DFT results

1. corundum (Al$_2$O$_3$), $\mathrm{C_{Al}}$–$\mathrm{Vac_{O}}$ complex, charge +3, atom: Al with 5 O at 1.75 to 1.97 Å, 2.1 Å from the defect: DFT-r2SCAN QTAIM atomic charge of Al in the ground state 2.49 e, shift in the QTAIM atomic charge of Al from its value in the defect-free crystal -0.02 e
2. clean (10$\bar{1}$0)-oriented AlN surface, surface Al atom (bonded to 3 N, and to Cl of the adsorbate; level with the adsorbate-free surface's top heavy atom; Al-N 1.79 to 1.92 Å, Al-adsorbate Cl 2.51 Å) beside reacted AlCl3 (split into AlCl2 (on Al and N) and Cl (on Al)), 1.08 nm⁻² coverage: r2SCAN on r2SCAN+rVV10 geometries (remark: other products may be lower) Q$_{Bader}$ of Al (ground state) 2.38 e, net Bader charge of the core-ionized aluminum atom, core-hole charge included 2.53 e
3. bare NiAl(110), surface Al atom (bonded to 6 Ni and 3 Al, and to Cl of the adsorbate; 0.1 Å above the adsorbate-free surface's top heavy atom; one of 4 alike) beside intact adsorbed HfCl4, coverage 1.08 per nm²: r2SCAN on r2SCAN+rVV10 geometries Q$_{Bader}$ of Al (ground state) 1.67 e, net Bader charge of the core-ionized aluminum atom, core-hole charge included 0.13 e
4. bare RuAl(110), surface Al atom (bonded to 6 Ru and 4 Al, and to I of the adsorbate; level with the adsorbate-free surface's top heavy atom) beside reacted SiH2I2 (split into SiH (on Ru), H (on Ru), I (on Ru) and I (on Al and Ru)), coverage 1.00 per nm²: r2SCAN on r2SCAN+rVV10 geometries (remark: other products may be lower) Q$_{Bader}$ of Al (ground state) 1.92 e, net Bader charge of the core-ionized aluminum atom, core-hole charge included 0.43 e